Computed values

DFT (r2SCAN) predicts that InFe2Hf2 in P4/mbm, no. 127 has a shear modulus of 60.3 GPa and a Young's modulus of 155 GPa.